DFT results

Task: estimate the r2SCAN result for Zr-doped ZnO (P63mc, 1.39% of Zn sites substituted, 5.9×10²⁰ cm⁻³) (neutral dopants arranged periodically, cell fixed to the undoped r2SCAN cell) (remark: not checked against measurements).
Answer: (EF − E_CBM)_SOC − (EF − E_CBM)_noSOC for the rigid-band pristine host with the same number of electrons 0.001 eV

Task: estimate the r2SCAN result for the F-43m InP host with tin incorporated at 3.7% of the indium lattice positions (7.3×10²⁰ cm⁻³) (periodic dopants (q = 0), undoped r2SCAN+rVV10 cell) (remark: not checked against measurements).
Answer: (EF − E_CBM)_SOC − (EF − E_CBM)_noSOC for the rigid-band pristine host with the same number of electrons -0.002 eV

Q: What does r2SCAN give for 4H-SiC (P63mc) doped with 3.8×10²⁰ cm⁻³ As (0.781% of the C sublattice) (periodic array of neutral dopants, site beside 4 Si (hexagonal), at the undoped r2SCAN lattice, site symmetry 3m) (remark: not checked against measurements; another form is close in energy, and other methods may prefer it)?
A: The (EF − E_CBM)_SOC − (EF − E_CBM)_noSOC for the rigid-band pristine host with the same number of electrons is 0.000 eV.

Task: estimate the r2SCAN result for InAs (space group F-43m) doped with Si to 1.1×10²¹ cm⁻³ (6.25% substitution of In) (periodic dopants (q = 0), undoped r2SCAN+rVV10 cell) (remark: not checked against measurements).
Answer: (EF − E_CBM)_SOC − (EF − E_CBM)_noSOC for the rigid-band pristine host with the same number of electrons -0.004 eV

Q: What does r2SCAN give for GaAs (space group F-43m) doped with Zn to 1.4×10²¹ cm⁻³ (6.25% substitution of Ga) (neutral dopants arranged periodically, cell fixed to the undoped r2SCAN cell) (remark: not checked against measurements)?
A: The spin-orbit correction to the Fermi level's depth below the valence band maximum of the undoped host with rigid bands at the same hole density is 0.102 eV.

Task: estimate the r2SCAN result for bulk ZnO (P63mc) in which niobium occupies 6.25% of the zinc positions (impurity density 2.6×10²¹ cm⁻³) (neutral dopants arranged periodically, cell fixed to the undoped r2SCAN cell) (remark: not checked against measurements).
Answer: (EF − E_CBM)_SOC − (EF − E_CBM)_noSOC for the rigid-band pristine host with the same number of electrons 0.000 eV

Task: estimate the r2SCAN result for InP (F-43m) with S on 6.25% of the P sites (1.2×10²¹ cm⁻³) (periodic array of neutral dopants, at the undoped r2SCAN+rVV10 lattice) (remark: not checked against measurements).
Answer: (EF − E_CBM)_SOC − (EF − E_CBM)_noSOC for the rigid-band pristine host with the same number of electrons -0.002 eV

Q: What does r2SCAN on r2SCAN+rVV10 geometries give for Re-doped 2H-MoS₂ (P63/mmc, 12.5% of Mo sites substituted, 2.3×10²¹ cm⁻³) (bulk layered material, neutral dopants in a periodic supercell, r2SCAN+rVV10 lattice constants of the pristine host) (remark: not checked against measurements)?
A: The (EF − E_CBM)_SOC − (EF − E_CBM)_noSOC for the rigid-band pristine host with the same number of electrons is 0.000 eV.

Task: estimate the r2SCAN result for InAs (F-43m) with Te on 3.12% of the As sites (5.6×10²⁰ cm⁻³) (periodic array of neutral dopants, at the undoped r2SCAN+rVV10 lattice) (remark: not checked against measurements).
Answer: (EF − E_CBM)_SOC − (EF − E_CBM)_noSOC for the rigid-band pristine host with the same number of electrons -0.003 eV

Q: What does r2SCAN give for P42/mnm SnO₂ with [Nb_Sn] = 1.7×10²¹ cm⁻³ (6.25% of Sn sites) (neutral dopants arranged periodically, cell fixed to the undoped r2SCAN cell) (remark: not checked against measurements; dopant states pin the Fermi level, so the carrier count is an estimate)?
A: The (EF − E_CBM)_SOC − (EF − E_CBM)_noSOC for the rigid-band pristine host with the same number of electrons is -0.001 eV.

Q: What does r2SCAN give for the F-43m GaAs host with sulfur incorporated at 3.7% of the arsenic lattice positions (8.1×10²⁰ cm⁻³) (neutral dopants arranged periodically, cell fixed to the undoped r2SCAN cell) (remark: not checked against measurements)?
A: The (EF − E_CBM)_SOC − (EF − E_CBM)_noSOC for the rigid-band pristine host with the same number of electrons is -0.001 eV.

Task: estimate the r2SCAN result for Si₃Ge (P-4m2) doped with indium to 1.9×10²⁰ cm⁻³ (1.56% of the germanium sites) (ordered-alloy model, periodic arrangement of neutral dopant atoms, cell size and shape as in the undoped r2SCAN bulk) (remark: not checked against measurements).
Answer: spin-orbit correction to the Fermi level's depth below the valence band maximum of the undoped host with rigid bands at the same hole density 0.035 eV

Q: What does r2SCAN give for SiGe (F-43m) with Sb on 3.7% of the Si sites (8.7×10²⁰ cm⁻³) (ordered alloy, periodic array of neutral dopants, at the undoped r2SCAN lattice) (remark: not checked against measurements)?
A: The (EF − E_CBM)_SOC − (EF − E_CBM)_noSOC for the rigid-band pristine host with the same number of electrons is 0.000 eV.

Task: estimate the r2SCAN result for the F-43m InAs host with magnesium incorporated at 1.56% of the indium lattice positions (2.8×10²⁰ cm⁻³) (periodic dopants (q = 0), undoped r2SCAN+rVV10 cell) (remark: not checked against measurements).
Answer: spin-orbit correction to the Fermi level's depth below the valence band maximum of the undoped host with rigid bands at the same hole density 0.083 eV

Q: What does r2SCAN give for the Fd-3m silicon host with tellurium impurities at 3.12% occupancy of the Si site (1.5×10²¹ cm⁻³) (neutral dopants arranged periodically, cell fixed to the undoped r2SCAN cell) (remark: not checked against measurements)?
A: The (EF − E_CBM)_SOC − (EF − E_CBM)_noSOC for the rigid-band pristine host with the same number of electrons is 0.000 eV.

Q: What does r2SCAN give for Si₃Ge (P-4m2) containing 1.5×10²¹ Bi atoms/cm³ in place of 4.17% of the Si atoms (ordered alloy, periodic array of neutral dopants, site beside 2 Si and 2 Ge, at the undoped r2SCAN lattice, site symmetry mm2) (remark: not checked against measurements; another form is close in energy, and other methods may prefer it)?
A: The (EF − E_CBM)_SOC − (EF − E_CBM)_noSOC for the rigid-band pristine host with the same number of electrons is 0.000 eV.

Q: What does r2SCAN give for 3C-SiC:Te (F-43m, [Te] = 1.5×10²¹ cm⁻³, 3.12% of Si sites) (neutral impurities periodically arranged on sites of -43m symmetry, cell dimensions from r2SCAN for the undoped crystal) (remark: not checked against measurements; another form is close in energy, and other methods may prefer it)?
A: The (EF − E_CBM)_SOC − (EF − E_CBM)_noSOC for the rigid-band pristine host with the same number of electrons is 0.000 eV.

Task: estimate the r2SCAN result for Si₃Ge (P-4m2) doped with indium to 2.5×10²⁰ cm⁻³ (2.08% of the germanium sites) (ordered-alloy model, periodic arrangement of neutral dopant atoms, cell size and shape as in the undoped r2SCAN bulk) (remark: not checked against measurements).
Answer: spin-orbit correction to the Fermi level's depth below the valence band maximum of the undoped host with rigid bands at the same hole density 0.035 eV

Task: estimate the r2SCAN result for 3C-SiC:As (F-43m, [As] = 3.0×10²¹ cm⁻³, 6.25% of Si sites) (neutral dopants arranged periodically, cell fixed to the undoped r2SCAN cell) (remark: not checked against measurements).
Answer: (EF − E_CBM)_SOC − (EF − E_CBM)_noSOC for the rigid-band pristine host with the same number of electrons 0.000 eV